Simulation summary

Calculations on one impact of a neutral 25 eV H atom on initially clean buckled-dimer Si(100)-p(2×2) with 13.5 F atoms added per nm² (normal incidence, aimed 0.1 Å from the highest Si atom, on a line passing 1.30 Å from an F 0.8 Å above the top and 1.50 Å from an F 0.6 Å above the top, slab at 0 K) with r²SCAN molecular dynamics (remark: the pseudopotentials make the closest collision's repulsion too low; one trajectory, not a mean) yield a kinetic energy of the atoms that stay (at the run's end, after 75 fs) of 1.69 eV, a gain in potential energy (at the run's end, after 75 fs) of 1.37 eV and an energy carried off by the damping that stands for the surrounding solid (at the run's end, after 75 fs) of 0.01 eV.

Calculations on one impact of a neutral 50 eV Ar atom on bare non-crystalline Al2O3 (at normal incidence, lateral offsets 0.79 Å from O (0.6 Å down from the top) and 0.88 Å from Al (1.2 Å down from the top), surface at 0 K) with r²SCAN molecular dynamics (remark: one trajectory, not a mean; a learned potential made the glass) yield a kinetic energy of the atoms that stay (at the run's end, after 232 fs) of 14.92 eV, a gain in potential energy (at the run's end, after 232 fs) of 15.98 eV and an energy carried off by the damping that stands for the surrounding solid (at the run's end, after 232 fs) of 17.42 eV.